Calculated properties

r2SCAN+rVV10 predicts that a (101)-oriented surface of B14As3P11 (P-4m2, #115) (remark: may be polar) has a surface energy σ of 2.30 J/m2.
r²SCAN predicts that TiSi2O6 (C2/c, #15) has a calculated minimum direct band gap of 3.91 eV.
GGA-PBEsol gives AgTaO3 (Pnma, #62) a bulk modulus of 186 GPa.
r²SCAN gives a neutral O vacancy in TaNb38O40 (P4) a vacancy-induced Δμ_tot of 0.00 Bohr magnetons.